Simulation summary

Formula  Space group  Functional  Result
C₂H₄CdIN₅  P2₁/c, #14  r2SCAN+rVV10  elastic modulus c44 12.6 GPa; elastic modulus c55 4.5 GPa; elastic modulus c66 11.5 GPa; elastic modulus c15 -0.1 GPa; elastic modulus c25 -1.7 GPa; elastic modulus c35 -0.6 GPa
InHgLiBr₄  C2/m, #12  r2SCAN+rVV10  In quadrupolar coupling constant C_Q (absolute value) 37.9 MHz; highest In NQR frequency 6.26 MHz
Sn₂Zn₂Sr  I4/mmm, #139  r2SCAN meta-GGA  main component V_zz of the EFG tensor at Sr 1.48 ×10²¹ V/m²; (V_xx − V_yy)/V_zz at the Sr site 0.00; Sr quadrupolar coupling constant C_Q (absolute value) 10.9 MHz; highest Sr NQR frequency 1.82 MHz; main component V_zz of the EFG tensor at Zn -4.80 ×10²¹ V/m²; (V_xx − V_yy)/V_zz at the Zn site 0.00
KRbSe₂  P6̄2m, #189  r2SCAN+rVV10  calculated E_g^dir 1.54 eV
InRu₆Nb₅  P2/m, #10  r2SCAN meta-GGA  number of 5p electrons per indium atom in filled states 2.3; normalized first moment of the occupied In 5p projected density of states about E_F -3.83 eV
V₈BaO₁₆  P1̄, #2  r2SCAN+U  band-gap shift per unit pressure -12.2 meV/GPa; calculated volumetric deformation potential of the energy gap 1.73 eV; volume scaling exponent of the magnetic moment 0.34; bulk modulus (K) 142 GPa
Ni₅Mn  P4/mmm, #123  r2SCAN meta-GGA  Ni–Ni nearest-neighbor distance 2.45 angstrom; Mn–Mn nearest-neighbor distance 2.50 angstrom
Ga₂Hg₂Br₇  Cm, #8  r2SCAN+rVV10  electronic DOS at the Fermi energy 0.31 per eV per atom
Al₃AgY  I4̄m2, #119  r2SCAN meta-GGA  number of 4d electrons per yttrium atom in filled states 2.2; normalized first moment of the occupied Y 4d projected density of states about E_F -2.10 eV; number of 4d electrons per silver atom in filled states 9.7; normalized first moment of the occupied Ag 4d projected density of states about E_F -5.85 eV; number of 3p electrons per aluminum atom in filled states 2.4; normalized first moment of the occupied Al 3p projected density of states about E_F -3.20 eV
InBiTl₂Br₆  R3, #146  r2SCAN+rVV10  electron effective mass m* 1.60 m_0
Al₂GaPtLa  I4mm, #107  r2SCAN meta-GGA  worst-axis ρ_0λ 21.5 ×10⁻¹⁶ Ω m²
CrNi2Ir  P4/mmm  r2SCAN meta-GGA  interband ε_2 at 3 eV 21; interband ε_2 at 5 eV 5.9